Simulation summary

compound  case  functional  remark  result
an O vacancy near the interface of SiO2 on Si0.75Ge0.25(110) strained to Si  0.6 Å into the amorphous SiO2 from interface 2, at a site bonded to 2 Si  TASK  one site in one model; one charge is only metastable; the same calculation in HSE06 missed its lab check  transition level above valence band of Si0.75Ge0.25 (+1/0) -3.05 eV
Si dangling bond (backed by one Ge, one O and one Si) with added O near the interface of HfO2/SiO2 on Si0.75Ge0.25(001) strained to Si  interface 1 (upper (001) face of Si₀.₇₅Ge₀.₂₅ under SiO₂), 0.6 Å into Si₀.₇₅Ge₀.₂₅  TASK  one site in one model; one charge is only metastable; a lower structure may be missing; the passivant also bonds to other atoms; the same calculation in HSE06 missed its lab check  transition level above valence band of Si0.75Ge0.25 (0/-1) -0.32 eV
missing germanium atom near the interface of pseudomorphic Si₀.₇₅Ge₀.₂₅ on Si(001)  3.4 Å from interface 1 on the Si₀.₇₅Ge₀.₂₅ side, at a site with 2 Ge and 2 Si nearest neighbours  HSE06  one site in one model; one charge is only metastable; includes a wider rearrangement of the stack; this method missed its lab check  transition level above valence band of Si0.75Ge0.25 (+2/0) -0.21 eV; transition level below conduction band of Si0.75Ge0.25 (+2/0) 1.13 eV; transition level above valence band of Si (+2/0) 0.05 eV; transition level below conduction band of Si (+2/0) 1.08 eV; transition level above valence band of Si0.75Ge0.25 (+1/0) -0.29 eV; transition level below conduction band of Si0.75Ge0.25 (+1/0) 1.20 eV